Simulation summary

When cobalt substituting for tellurium in Na₂Te₂O₅ (C2/c) (8f site at (0.06, 0.5, 0.18), most favorable growth conditions for the defect) is calculated with r2SCAN with HSE06 band edges, the formation energy in the +2 charge state with the Fermi level at the valence band maximum is 2.31 eV, the formation energy in the +1 charge state with the Fermi level at the valence band maximum is 1.94 eV, the formation energy in the 0 charge state with the Fermi level at the valence band maximum is 2.48 eV, the formation energy in the -1 charge state with the Fermi level at the valence band maximum is 3.71 eV, the formation energy in the -2 charge state with the Fermi level at the valence band maximum is 6.41 eV and the formation energy in the -3 charge state with the Fermi level at the valence band maximum is 10.33 eV.